Calculated properties

At the DFT-PBEsol level, Pt2GaAl2 (P-3m1) shows a resistivity at 300 K of a square wire 8 nm wide of 20.4 μΩ cm.